Simulation summary

formula	space group	case	method	remark	formation energy E<sub>f</sub> [eV]
ScZr<sub>2</sub>ZnN	No. 123	neutral O<sub>i</sub> center, vs. pure elements, 30 atoms/cell	r2SCAN	-	-4.38
vacancy-ordered double perovskite rubidium hexachlorohafnate	No. 225	neutral Hf<sub>i</sub> center, vs. pure elements, 36 atoms/cell	r2SCAN	doubtful: it includes the strain energy of another functional's geometry	4.32